* ZrNiSi$_{3}$ [P2/m]: MACE-MPA-0 (machine-learned potential) shear modulus (Hill average) 84.20 GPa, Young's modulus (Hill average) 210.6 GPa, Poisson's ratio (Hill average) 0.251, longitudinal speed of sound in a polycrystal 7.056 km/s, transverse speed of sound in a polycrystal 4.071 km/s, elastic Debye temperature 542.0 K
* Fe$_{8}$Co [I4/mmm]: PET-OMat-S (machine-learned potential) shear modulus (Hill average) 84.46 GPa, Young's modulus (Hill average) 210.6 GPa, elastic constant C11 220.8 GPa, elastic constant C12 99.06 GPa, elastic constant C13 97.76 GPa, elastic constant C33 217.9 GPa
* Pd$_{7}$Cd [Fm$\bar{3}$m]: GFN1-xTB (tight binding) shear modulus (Hill average) 16.27 GPa, Young's modulus (Hill average) 46.76 GPa, elastic constant C11 136.8 GPa, elastic constant C12 117.2 GPa, elastic constant C44 22.85 GPa, Poisson's ratio (Hill average) 0.437
* Ti$_{2}$CrIr$_{2}$NiIn$_{2}$ [P$\bar{4}$m2]: DFT (PBEsol) shear modulus (Hill average) 59.04 GPa, Young's modulus (Hill average) 160.5 GPa, elastic constant C11 298.4 GPa, elastic constant C12 98.55 GPa, elastic constant C13 171.6 GPa, elastic constant C33 228.5 GPa